First-principles data

Crystal & Symmetry & Case & Functional & Contribution of {001} to the surface area of the equilibrium crystal shape (ECS) [%] \\
\hline
Hf₅H₄S₂ & I4/mmm, no. 139 & face: (0 0 1) & r2SCAN meta-GGA & 78 \\
Al₂SiSe & P4̄m2, no. 115 & face: (0 0 1) & r²SCAN+rVV10 & 3 \\
Cu₃SiSe₄ & I4̄2m, no. 121 & - & r²SCAN+rVV10 & 9 \\
Li2CdTiO4 & I-42m & face: (0 0 1) & r2SCAN meta-GGA & 19 \\
Pd₅ZnI & P4/mmm, no. 123 & face: (0 0 1) & r2SCAN meta-GGA & 45 \\
ThCu4Al8 & I4/mmm & face: (0 0 1) & r2SCAN meta-GGA & 1 \\